interface between Mo and ZnTe(001) by r2SCAN with HSE06 band edges (remark: this method failed a lab check: a barrier's change between two contacts on one III–V crystal; this method failed a lab check: a barrier's change between two nitrides or other such compounds on Si or Ge) => Ec − EF at the interface 1.41 eV, EF − Ev at the interface 0.545 eV
hexagonal LaZn5(0001)/cubic InSb(111)A interface by r2SCAN+rVV10 with HSE06 band edges (remark: this method failed a lab check: a barrier's change between two metals on one substrate) => Ec − EF at the interface 0.105 eV, EF − Ev at the interface -0.0158 eV
W(110) [Im-3m]/tetragonal TmOI(001) interface by r2SCAN+rVV10 with HSE06 band edges (remark: this method failed a lab check: a barrier's change between two metals on one substrate; 4f levels left out) => Ec − EF at the interface 0.842 eV, EF − Ev at the interface 3.17 eV
P6/mmm MgB2(10-10) on Pnma SrZrO3(001) by r2SCAN+rVV10 with HSE06 band edges (remark: this method failed a lab check: a barrier's change between two metals on one substrate) => Ec − EF at the interface 1.56 eV, EF − Ev at the interface 3.74 eV